{"compound": "TiAu₂In", "space_group": "P4/mmm", "method": "PBEsol", "near-Fermi-level density of states (DOS, window half-width ≈ 0.2 eV) [states/eV per atom]": 0.584, "average Fermi velocity [10⁵ m/s]": 5.325, "spin polarisation of the electronic states near the Fermi level [%]": 6.92, "maximum site-projected spin moment [μB]": 0.621}
{"compound": "Cs₂CaZn₂Te₄", "space_group": "C2/m", "method": "HSE06", "calculated bandgap [eV]": 2.20}
{"compound": "Ti₂RuNi₂Ag₅", "space_group": "P4/mmm", "method": "HSE06", "magnetic moment [μ_B/atom]": 0.66}
{"compound": "Ta₄Ge₃P", "space_group": "R3̄m", "method": "PET-MAD-S 1.6 (machine-learned potential)", "formation energy per atom [eV/atom]": -0.09}